r²SCAN+rVV10 predicts that PhNH2 on bare Ru(0001) (molecular adsorption, coverage 0.99 nm⁻²) has a minimum N-Ru distance between adsorbate N and surface Ru of 2.21 Å, a minimum C-Ru distance between adsorbate C and surface Ru of 2.15 Å, a largest change in C–C bond distance upon adsorption of 0.059 Å and a largest change in C–N bond distance upon adsorption of 0.024 Å.
r²SCAN-D4//ωB97X-D3(BJ) predicts that gaseous ZrF (name: zirconium monofluoride) (remark: a ground state's spin is unsure) has an IE_v of 6.65 eV.
r²SCAN+rVV10 predicts that a Cl-on-As substitution (Cl_As) in zinc-blende InAs has a chlorine Bader net charge at a total defect charge of +2 of -0.69 e.
PBEsol ΔSCF on r²SCAN+rVV10 geometries predicts that a surface Co atom (bonded to H and 9 Co, and to P of the adsorbate; 0.1 Å above the adsorbate-free surface's top heavy atom; one of 2 alike) beside reacted PH3 (split into PH2 (on Co) and H (on Co)) on adsorbate-free Co (0001) facet (surface coverage 1.19 nm⁻²) (remark: its lab check passed, but had no case like this; its calibration, in a metal, may not carry over; other products may be lower; about the mean of a spin-split line) has a Co 2p3/2 core-level binding energy relative to EF (calibrated against one experimental peak) of 778.30 eV.